Computed values

Formula; System; Method; Remark; Result
(10-10) face of GaN with no preadsorbed species; etch step F2(g) → 2 F (each on 1 Ga) (F2 breaking its F-F bond), simulation cell of 0.99 nm²; r2SCAN+rVV10; charges from the smooth valence density; q_Bader summed over the atoms from the gas (adsorbed product state) -1.45 e
parallel bilayer of CdI2-type ZnCl2 on HfS2 in AbC BcA stacking; stacking notation starts at the bottom, capitals mark anions, common in-plane lattice imposed on the layers; rev-vdW-DF2; not checked against measurements; calculated band-gap energy 1.08 eV
Ge vacancy near the SiO2/strained Si0.75Ge0.25(110) interface (in-plane lattice parameter of Si); z = 2.9 Å into Si0.75Ge0.25, with z = 0 at interface 1, site surrounded by 1 Ge and 3 Si nearest neighbours; HSE06; "one site in one model; this method missed its lab check"; a_iso (29Si, atom with the most spin, q = +1) -171.7 MHz
α-cristobalite SiO2(101) with a single-silanol surface concentration of 4.9 × 10¹⁴ cm⁻²; reaction O-H* + In(NMe2)3 → O-In(NMe2)2* + HNMe2 (first ligand exchange), in-plane supercell area of 1.63 nm²; HSE06-D3(BJ)//r2SCAN+rVV10; "r2SCAN+rVV10 missed its lab check on barriers; no saddle was found; other bonds change too"; overall barrier height including desorption, max(Ej − Ei) over all states i and later states j 0.92 eV
a-Ga-Zn-O (cation ratio Ga:Zn = 1:5); "Ga atom (with a share of the trapped electrons; neighbours O at 1.89, 1.92 and 1.94 Å; nearest metal Zn at 2.46 Å; 1.58 Å from the defect) at an O vacancy holding one H (charge -1; as H on metal; the missing O was bonded to 1 Ga and 3 Zn; nearest metals Ga at 1.6 Å, Zn at 1.7 Å, Zn at 2.1 Å, Zn at 2.2 Å and Zn at 3.0 Å)"; HSE06 on r2SCAN geometries; "such values missed their lab check; a learned potential made the glass; it may ionize in a larger cell; metals trap two of the electrons, and in HSE06 such forms are almost never as stable as charge +1"; "⁷¹Ga quadrupolar coupling constant C_Q -19.7 MHz; asymmetry parameter η of the electric field gradient tensor 0.46"
aqueous conversion of [HfF4(H2O)4] (dodecahedral, singlet) to [HfF4(H2O)2] (octahedral, singlet); water in the balanced reaction taken as liquid; LC-ωPBE-D3(BJ)/SMD//B3LYP-D4 with no outer waters; not checked against measurements; standard-state Gibbs free energy change (25 °C) -41.8 kJ mol⁻¹
β-Si3N4(0001) with 6.0 NH2 and 6.0 NH per nm²; "band of the C-C stretch of CH3 bonded to C (mixed with the wag of CH2 bonded to C and Si; one mode per cell) at the reacting site after the step N-H* + Si(nPr)(OMe)3 → N-Si(nPr)(OMe)2* + MeOH, 1.5 nm² cell"; PBEsol; "not checked against measurements; the product may have lower forms"; integrated IR absorption intensity per cell, polarised along the surface normal 0.0 km/mol
one H sitting in an O vacancy of amorphous In-Ta oxide having In:Ta = 5:1; avg. over sites; HISS; "a learned potential made the glass; not checked against measurements; leaves out levels buried in the valence band, so may be too shallow"; occupied KS defect level relative to the CBM, charge state -1 -1.73 eV